DFT results

DFT (r2SCAN) gives LaNbVB$_{6}$ [No. 38] an average volume per atom of 11.0 Å³ per atom.